Computed values

RbTlIn2Cl4 in P2/m / PBEsol / a-axis length 7.780 Å / unit cell dimension b 4.503 Å / lattice parameter c 7.782 Å / density 4.273 g/cm3 / average nearest-neighbor distance ⟨dNN⟩ 3.164 Å / conventional-cell β 109.5 degrees
Ti5Ni3 in P4/mmm, +2.4% biaxial strain parallel to (001) / LDA (VWN) / electronic density of states near the Fermi level (within about 0.2 eV) 1.126 states/eV per atom
Sr2CdH6 in I4/mmm / WC / formation enthalpy -0.46 eV/atom
CsRbPdC2 in P3m1 / PBEsol (remark: doubtful) / harmonic mean of the directional hole effective masses 0.584 mₑ
Zr5CdPb3 in P63/mcm, +1% (0001) biaxial strain, out-of-plane dimension fixed / mTASK / electronic density of states near the Fermi level (within about 0.4 eV) 0.664 states/eV per atom
Ti4O5 in I4/m / MS0 / electronic density of states near the Fermi level (within about 0.2 eV) 0.411 states/eV per atom
Zn3SeTe2 in C222, +1.5% (001) biaxial strain, out-of-plane dimension fixed / PBE0 / theoretical smallest direct gap 1.614 eV
Ba2CdReO6 in Fm-3m / MACE-MPA-0 (machine-learned potential) / bulk modulus K 113 GPa
VCo2Si3 in R3m, uniaxially strained by +1.5% along [0001] / vdW-DF2 / electronic density of states near the Fermi level (within about 0.2 eV) 0.426 states/eV per atom
Ag7Tl in Fm-3m / r2SCAN / bulk modulus K 92 GPa
Sb4S3 in R-3m, -1% biaxial strain parallel to (0001) / rev-vdW-DF2 / theoretical bandgap energy 0.00 eV
CoPt2Ni8 in C2/m / PET-OMat-S (machine-learned potential) / atomic volume 11.8 Å³/atom
CaInF6 in Fm-3m, +3% biaxial strain parallel to (001) / PBEsol / atomic volume 20.9 Å³/atom
In2Bi3Sb in P-6m2, -4.5% uniaxial strain along [0001] / r2SCAN (remark: doubtful: the k-mesh, or the interpolation on it, may be too coarse) / atomic volume 29.5 Å³/atom
Ti2Ag3 in I4/mmm / PET-OMat-S (machine-learned potential) / min. optical phonon freq. at Γ (imag. as negative) 91.39 cm-1
Y3Ir2AgIn3 in P-62m, external pressure of 4 GPa / PBEsol / theoretical bandgap energy 0.00 eV